## TiSi8N12 (Pm, #6)
r²SCAN results
rigidity modulus: 107 GPa
Young's modulus (Y): 279 GPa

## TiCuSn (P63mc)
r²SCAN results
rigidity modulus: 56 GPa
Young's modulus (Y): 142 GPa

## CaSb2Te4 (R-3m, #166)
r²SCAN+rVV10 results
rigidity modulus: 20 GPa
Young's modulus (Y): 50 GPa

## Ra2Pa2O7 (Cmcm)
r²SCAN results
rigidity modulus: 46 GPa
Young's modulus (Y): 118 GPa

## Ni3As4O8 (P-421c)
r²SCAN+U results
rigidity modulus: 58 GPa
Young's modulus (Y): 147 GPa

## ScTiN2 (Fd-3m)
r²SCAN results
rigidity modulus: 194 GPa
Young's modulus (Y): 463 GPa

## TbGa3 (P63/mmc, #194)
r²SCAN results
rigidity modulus: 49 GPa
Young's modulus (Y): 122 GPa

## Ni2Ge2P (P21/m, #11)
r²SCAN results
rigidity modulus: 63 GPa
Young's modulus (Y): 163 GPa

## GdCuCd7Zn7Te8Se8 (Cm, #8)
r²SCAN+rVV10 results
rigidity modulus: 19 GPa
Young's modulus (Y): 51 GPa

## SrCa2N2 (Ibca, #73)
r²SCAN+U results
rigidity modulus: 30 GPa
Young's modulus (Y): 79 GPa

## Na2Ba2(O2)3 (C2/m)
r²SCAN results
rigidity modulus: 33 GPa
Young's modulus (Y): 84 GPa

## Al4Nb3O14 (P-1, #2)
r²SCAN results
rigidity modulus: 100 GPa
Young's modulus (Y): 261 GPa

## CsSc10Te12 (P21/m)
r²SCAN results
rigidity modulus: 17 GPa
Young's modulus (Y): 44 GPa

## Li10Mg9Ta4O24 (P1, #1)
r²SCAN results
rigidity modulus: 91 GPa
Young's modulus (Y): 220 GPa

## zinc azide (C2, #5)
r²SCAN+rVV10 results
rigidity modulus: 8 GPa
Young's modulus (Y): 21 GPa

## beta-zinc molybdate
r²SCAN results
rigidity modulus: 38 GPa
Young's modulus (Y): 104 GPa